Calculations on O segregated at the Σ5 (310)[001] symmetric tilt grain boundary in fcc Rh (one solute atom per 0.91 nm²) with RPBE (remark: only its sign in r2SCAN was checked against measurements) yield a Rice-Wang change in the work of separation per solute atom (negative if embrittling) (solute at its most stable site on either fracture surface) of -2.17 eV.
Calculations on niobium at the coincidence-lattice interface of molybdenum (110) with the oxygen-terminated (0001) face of α-quartz SiO2 (one solute atom per 1.19 nm², matched at 17:6 surface cells, rotated by 4.7°, SiO2 strained by -0.9% and -4.3%) with DFT-PBEsol (remark: the same calculation in r2SCAN missed its lab check; an idealized interface, with no sites tried inside the SiO2; the partner has distorted; the conductor would break within itself first; the fracture surfaces are metastable; the bare oxygen-rich face may have a lower form) yield a Rice-Wang change in the work of separation per solute atom (negative if embrittling) (solute on the Mo fracture surface) of 0.49 eV.
Calculations on interstitial N at the coincidence interface of B20 CoSi(001) with TiN(001) (one solute atom per 0.77 nm², matched at 4:9 surface cells, rotated by 0°, TiN strained by -2.4% and -2.4%) with DFT-r2SCAN (remark: this method missed its lab check; an idealized interface, with no sites tried inside the TiN; the host has moments that may be an artifact; the interface was relaxed in a higher electronic state) yield a Rice-Wang change in the work of separation per solute atom (negative if embrittling) (solute on the TiN fracture surface) of 1.55 eV and a change in the work of separation per area (solute on the TiN fracture surface) of 0.32 J/m².
With DFT-r2SCAN, we obtain for C dopant at the coincidence-matched Ru(0001)–Ti(0001) heterointerface (one solute atom per 1.01 nm², matched at 16:13 surface cells, rotated by 13.9°, Ti strained by 2.2% and 2.2%) (remark: this method missed its lab check; an idealized interface, with no sites tried inside the Ti; a lower, rearranged form isn't counted; the conductor would break within itself first) a Rice-Wang change in the work of separation per solute atom (negative if embrittling) (solute on the Ru fracture surface) of 0.35 eV and a change in the work of separation per area (solute on the Ru fracture surface) of 0.06 J/m².